DFT results

clean (111) surface of platinum, surface Pt atom (bonded to 9 Pt, and to Ti of the adsorbate; level with the adsorbate-free surface's top heavy atom; one of 2 alike) beside the adsorbed product of the step TiCl3* → TiCl2* + Cl* (earlier: TiCl4 dissociates at its bond to Cl), coverage 0.94 per nm² by PBEsol ΔSCF on r2SCAN+rVV10 geometries (remark: its lab check passed, but had no case like this; the program warned about the relaxation's electronic state; the product may have lower forms) => core-level Pt 4f7/2 binding energy (from the Fermi level, calibrated to one measured line) 70.73 eV, core-level Pt 4f7/2 binding-energy shift (relative to the substrate's own line) -0.34 eV